At the HSE06 level, Ba7 F23 Mn8 O10 V2 (Cmmm) shows a calculated bandgap energy of 0.8 eV.